First-principles data

| Formula | Space group | Case | Theory | Remark | Result | experiment |
|---|---|---|---|---|---|---|
| Ag3VSe4 | P-43m | - | HSE | - | computed band gap 1.60 eV | - |
| Zn4Si3GeN8 | P1 | - | optB86b-vdW | - | computed smallest direct gap 3.212 eV | - |
| MnCoPtNi | P-1 | - | HSE | - | density of states within about 0.4 eV of the Fermi level 0.286 states/eV per atom; spin polarisation near the Fermi level -34.12 %; largest spin moment on one atom 4.222 μB | - |
| MnFeAl | P4/nmm | - | HSE | doubtful | energy of formation -0.09 eV per atom | - |
| ordered GeS0.25Se0.75 | Pmmm | - | DFT-LDA | doubtful: it includes the strain energy of another functional's geometry | energy of formation -0.24 eV per atom | - |
| Sr-Pt-Cu-Zn compound SrPtCuZn | R3m | +2.4% strain along the [1-100] axis, no transverse cell relaxation | PET-OMat-S (machine-learned potential) | - | energy relative to the unstrained cell 4.513 meV/atom; uniaxial stress, positive in tension 2.685 GPa | - |
| PtNi2Si4 | R-3m | - | GGA-PBEsol | - | bulk modulus 181 GPa | - |
| ordered Zn0.5Cd0.5O | P4/mmm | - | vdW-DF3-opt2 | - | volume 11.8 Å³ per atom | - |
| L12 PtPd3 | Pm-3m | - | vdW-DF-cx | - | density of states within about 0.4 eV of the Fermi level 1.657 states/eV per atom | - |
| ordered GeS0.5Te0.5 | R-3m | - | PET-OMAD-S (machine-learned potential) | - | lowest optical phonon at the zone centre (negative if imaginary) -93.23 cm⁻¹ | - |
| Ag2ZnSnS4 | I-42m | +1% biaxial strain in the (110) plane, other dimensions held | r²SCAN | - | lowest optical phonon at the zone centre (negative if imaginary) 45.24 cm⁻¹ | - |
| Lu2CoNi3 | R-3m | - | r²SCAN | - | energy of formation -0.38 eV per atom | - |
| ordered Sn0.25Ge0.75O | I4mm | - | r²SCAN+rVV10 | doubtful: the cell and its end members may not have kept one structure | energy of mixing from SnO and GeO in the P4/nmm structure 5.780 meV/atom | - |
| LaCo2BGe | I4mm | - | GGA-PBEsol | - | density of states within about 0.4 eV of the Fermi level 0.594 states/eV per atom | - |
| PbSnSSe | R3m | pressurized to 3 GPa | r²SCAN | - | change in volume -4.963 % | - |
| Ir-Ni compound Ir2Ni | P-3m1 | uniaxially strained by -2% along [11-20] | r²SCAN+rVV10 | - | net moment 0.19 μB per atom | - |
| V-Cr-Mn compound V4CrMn | P4/mmm | - | r²SCAN | without LO-TO splitting | top optical phonon 344 cm⁻¹ | - |
| B20 RuGe | P213 | - | rSCAN | doubtful: it includes the strain energy of another functional's geometry | energy of formation -0.28 eV per atom | - |
| Ta3AlC2 MAX phase | - | pressurized to 16 GPa | r²SCAN | without LO-TO splitting | top optical phonon 750 cm⁻¹ | - |
| K2CaZnF6 (potassium calcium zinc fluoride) | Fm-3m | - | PBEsol+D3 | - | mean electron mass 0.53 electron masses | - |
| α-germanium selenide | Pnma | - | rVV10 | - | energy of formation -0.26 eV per atom | formation enthalpy = -50.3 kJ/mol, or -0.261 eV/atom (298.15 K, fluorine combustion calorimetry) |
| LuAsS2 | Cm | - | GGA-PBEsol | - | mean distance from the Lu site to its 6 nearest neighbours 2.649 Å | - |
| Ca-In-Zn compound CaIn2Zn2 | Fmmm | - | r²SCAN+rVV10 | - | computed band gap 0.00 eV | - |
| Ti-Zr-Al compound TiZr2Al | I4/mmm | - | optB88-vdW | - | energy of formation -0.25 eV per atom | - |